First-principles data

bare W(110) versus amorphous Si3N4 with 4.3 NH2 and 4.3 NH per nm², initial uptake of Mo(CO)6 after the inhibitor iodoethane (100 Pa; a layer with a one-molecule gap in each cell wherever it stays), precursor at 10 Pa / transition-state theory on optB88-vdW//r2SCAN+rVV10 (no better than guessing on published processes) (remark: r2SCAN+rVV10 missed its lab check on sticking probabilities; first steps on ideal surfaces, not a film's selectivity; one patch of a glass that a learned potential made; the slab has a lower form; this approach missed its lab check on selectivity; uptake on W(110) may be too high) / decadic logarithm of the uptake rate ratio r(W(110))/r(Si$_{3}$N$_{4}$) at 150 °C 10.4 / decadic logarithm of the uptake rate ratio r(W(110))/r(Si$_{3}$N$_{4}$) at 250 °C 9.2 / decadic logarithm of the uptake rate ratio r(W(110))/r(Si$_{3}$N$_{4}$) at 350 °C 8.4